DFT results

ZrCoCu2 [I4/mmm] by EAM (force field) (remark: doubtful: it relaxed to a cell whose proportions differ from the given one's by over 8%) → C$_{44}$ 55.50 GPa, Hill-averaged Poisson ratio 0.412, longitudinal sound speed in the polycrystalline material 4.426 km/s, transverse sound velocity v$_t$ of the polycrystalline aggregate 1.709 km/s, Θ$_D$ (elastic) 242.2 K
YCa$_4$Se$_5$ [I4/m] by SevenNet-0 (machine-learned potential) → C$_{44}$ 19.39 GPa, Hill-averaged Poisson ratio 0.286, longitudinal sound speed in the polycrystalline material 4.647 km/s, transverse sound velocity v$_t$ of the polycrystalline aggregate 2.545 km/s, Θ$_D$ (elastic) 284.6 K
Hf$_6$Si$_2$P [P$\bar{6}$2m] by PET-OMat-S (machine-learned potential) → C$_{44}$ 88.67 GPa, Hill-averaged Poisson ratio 0.287, longitudinal sound speed in the polycrystalline material 4.526 km/s, transverse sound velocity v$_t$ of the polycrystalline aggregate 2.474 km/s, Θ$_D$ (elastic) 310.1 K
BiInAu [P3m1] by MACE-MPA-0 (machine-learned potential) → C$_{44}$ 15.43 GPa, Hill-averaged Poisson ratio 0.395, longitudinal sound speed in the polycrystalline material 2.564 km/s, transverse sound velocity v$_t$ of the polycrystalline aggregate 1.070 km/s, Θ$_D$ (elastic) 119.6 K
SbTeBr [P3m1] by r²SCAN+D3(BJ) → C$_{44}$ 10.62 GPa, Hill-averaged Poisson ratio 0.253
Pd9GaSn2 [P4/mmm] by PET-MAD-S 1.6 (machine-learned potential) → C$_{44}$ 68.04 GPa, Hill-averaged Poisson ratio 0.333
Zn$_3$Cu$_2$Ag [P4/mmm] by SevenNet-l3i5 (machine-learned potential) (remark: doubtful: it relaxed to a cell whose proportions differ from the given one's by over 8%) → C$_{44}$ 18.25 GPa, Hill-averaged Poisson ratio 0.422, longitudinal sound speed in the polycrystalline material 3.986 km/s, transverse sound velocity v$_t$ of the polycrystalline aggregate 1.466 km/s, Θ$_D$ (elastic) 204.9 K
Cs2AgCuBr6 [I4/mmm] by PET-OMat-S (machine-learned potential) → C$_{44}$ 4.66 GPa, Hill-averaged Poisson ratio 0.284
SrCa2Al [P4/mmm] by SevenNet-0 (machine-learned potential) → C$_{44}$ 11.24 GPa, Hill-averaged Poisson ratio 0.378, longitudinal sound speed in the polycrystalline material 3.143 km/s, transverse sound velocity v$_t$ of the polycrystalline aggregate 1.392 km/s, Θ$_D$ (elastic) 140.3 K
CuAg$_9$ [P4/m] by EAM (force field) → C$_{44}$ 46.31 GPa, Hill-averaged Poisson ratio 0.373, longitudinal sound speed in the polycrystalline material 3.756 km/s, transverse sound velocity v$_t$ of the polycrystalline aggregate 1.690 km/s, Θ$_D$ (elastic) 222.5 K
AgZrHfMg [P4mm] by MACE-MPA-0 (machine-learned potential) → C$_{44}$ 57.57 GPa, Hill-averaged Poisson ratio 0.273, longitudinal sound speed in the polycrystalline material 4.007 km/s, transverse sound velocity v$_t$ of the polycrystalline aggregate 2.239 km/s, Θ$_D$ (elastic) 268.3 K
Zn$_2$Hg$_2$CdTe$_5$ [R3m] by Stillinger-Weber (force field) → C$_{44}$ 14.46 GPa, Hill-averaged Poisson ratio 0.333, longitudinal sound speed in the polycrystalline material 3.236 km/s, transverse sound velocity v$_t$ of the polycrystalline aggregate 1.619 km/s, Θ$_D$ (elastic) 171.3 K
Cd3Hg2S4Se [I-4m2] by PET-MAD-S 1.6+D3(BJ) (machine-learned potential) → C$_{44}$ 20.63 GPa, Hill-averaged Poisson ratio 0.394, longitudinal sound speed in the polycrystalline material 3.542 km/s, transverse sound velocity v$_t$ of the polycrystalline aggregate 1.479 km/s, Θ$_D$ (elastic) 168.2 K
AlGa$_4$P$_4$As [I$\bar{4}$m2] by PET-OMAD-S (machine-learned potential) → C$_{44}$ 56.61 GPa, Hill-averaged Poisson ratio 0.261, Vickers hardness H$_V$ from an empirical formula 6.535 GPa, longitudinal sound speed in the polycrystalline material 5.743 km/s, transverse sound velocity v$_t$ of the polycrystalline aggregate 3.267 km/s, Θ$_D$ (elastic) 394.0 K
Ga$_2$CuPdCa [I$\bar{4}$m2] by PET-MAD-S 1.6 (machine-learned potential) → C$_{44}$ 25.29 GPa, Hill-averaged Poisson ratio 0.385, longitudinal sound speed in the polycrystalline material 4.117 km/s, transverse sound velocity v$_t$ of the polycrystalline aggregate 1.781 km/s, Θ$_D$ (elastic) 227.6 K
TiGeO$_4$ [I4$_1$/a] by HSE06 → C$_{44}$ 13.84 GPa, Hill-averaged Poisson ratio 0.391